Simulation summary

compound, case, method, remark, result
SiCl3 adsorbed on silicon-terminated PtSi(011) (lattice axes b < a < c) with a precoverage of 10.1 Pt per nm², periodic surface cell of 1.58 square nanometres, rev-vdW-DF2, this method missed its lab check on clean surfaces; an adsorbed state may be short-lived, "ΔEf (vs. HCl(g), SiH4(g), H2(g)) -4.54 eV; shift in adsorption energy vs. the clean surface (positive if weaker) -1.05 eV"
CH2OH(ads) on Ir(211) precovered with cyclopentadienyl (Cp) groups at 1.6 per nm², periodic surface cell of 1.82 square nanometres, optB88-vdW//rev-vdW-DF2, the same calculation in rev-vdW-DF2 missed its lab check on clean surfaces, "ΔEf (vs. CH4(g), H2O(g), H2(g)) 0.39 eV"
AlCl₂/Rh(100) adsorption system, -, rev-vdW-DF2, "this method missed its lab check; some starts fell apart, so it may be short-lived", "energy of formation from Al(s), HCl(g) and H2(g) -4.30 eV"
atomic O coadsorbed with Cp on Mo(321) (Cp preadsorbed at 2.4 per nm²), periodic surface cell of 1.67 square nanometres, r²SCAN+rVV10//rev-vdW-DF2, the same calculation in rev-vdW-DF2 missed its lab check on clean surfaces; the layer has a lower arrangement that the search missed, "formation energy (reference species: H2O(g), H2(g)) -1.83 eV"
cyclo[C(CH2)CCHCHCH] on D0₂₃ ZrAl3(110) with Al termination, -, rev-vdW-DF2, this method missed its lab check, "formation energy (reference species: CH4(g), H2(g)) 6.50 eV"
Al on Ga's site near the interface of pseudomorphic Al0.25Ga0.75N on GaN(0001), "4.2 Å into the GaN from interface 2, the N face, (000-1), of GaN against Al0.25Ga0.75N, at a site bonded to 4 N, Fermi level at the VBM of GaN, against fcc Al and α-Ga", r²SCAN, one site in one model; not checked against measurements, E_form(q = 0) -1.92 eV
O2 as a molecular interstitial in an amorphous oxide with cation composition In:Zn = 2:1, "at a site beside a void where it rests at charge 0 as a triplet O2 molecule, with O bonded to Zn at 2.45 Å, and O bonded to In at 2.59 Å, Fermi level at the conduction band minimum, against O2 gas", HSE06, "a learned potential made the glass; not checked against measurements, and a related check on crystals missed; without dispersion; one site in one model", "E_form, charge state -2 1.19 eV"
a Si vacancy near the interface of HfSiO4 on Si(001), "1.8 Å into the Si from interface 1, the upper (001) face of Si against HfSiO4, at a site bonded to 4 Si, Fermi level at the VBM of Si, against Si", HSE06, one site in one model; the defect moves or rebonds away from this site; not checked against measurements, E_form(q = +1) 2.27 eV